a hydrogen-like model (on r2SCAN+rVV10's band mass) predicts that substitutional zirconium on the aluminum site in InAlN2 in Pmc21, no. 26 (remark: a hydrogen-like estimate) has a Zr donor level below the conduction band minimum of 0.03 eV and a deepest defect level measured from the nearest band edge of 0.03 eV.